{"formula": "In2AuAg", "sg": "P21/c", "case": "periodic 2/2 multilayer", "xc": "MACE-MPA-0 (machine-learned potential)", "volume [Å³ per atom]": 22.0}
{"formula": "Ru3Ti2Sb2", "sg": "R3m", "xc": "PBEsol", "heat of formation [eV/atom]": -0.57}
{"formula": "TiCu5", "sg": "Cmmm", "xc": "EAM (force field)", "remark": "doubtful: it relaxed to a cell whose proportions differ from the given one's by over 8%", "volume [Å³ per atom]": 13.1}
{"formula": "Cr10WMo", "sg": "Pmmm", "case": "periodic 1/1 multilayer", "xc": "SevenNet-0 (machine-learned potential)", "bulk modulus [GPa]": 213}
{"formula": "TiPtPdAu", "sg": "I-4m2", "xc": "EAM (force field)", "bulk modulus [GPa]": 172}
{"formula": "AlB2-type NbB2", "sg": "P6/mmm", "xc": "PET-OMAD-S (machine-learned potential)", "volume [Å³ per atom]": 9.1}
{"formula": "WMoAsPBr2", "sg": "P3m1", "case": "2 + 2 superlattice", "xc": "rev-vdW-DF2", "calculated Eg [eV]": 0.00}
{"formula": "Au5Ti", "sg": "Cmmm", "xc": "PBEsol+DMFT", "calculated Eg [eV]": 0.00}
{"formula": "HgZnCd2S4", "sg": "Pc", "case": "periodic 2/2 multilayer", "xc": "r2SCAN", "electron band mass [m₀]": 0.13}
{"formula": "Cd3Hg3S4Se2", "sg": "P1", "case": "1 + 1 superlattice", "xc": "Stillinger-Weber (force field)", "bulk modulus [GPa]": 60}
{"formula": "NiCuCo4Ru6", "sg": "P3m1", "case": "periodic 2/2 multilayer", "xc": "PBEsol", "heat of formation [eV/atom]": 0.12}
{"formula": "IrAlTa3Zr3", "sg": "R32", "case": "periodic 2/2 multilayer", "xc": "PBEsol", "D(E) averaged from about 0.4 eV below to about 0.4 eV above EF [states/eV per atom]": 0.814}